β-Ga2O3 (space group C2/m), Be on Ga's site next to Cl on O's site, charge 0, at a 4-fold site of Ga and a 3-fold site of O, Cs symmetry; HSE06 at r2SCAN's lattice; average distance between the defect Be atom and 3 neighboring O atoms: 1.606 Å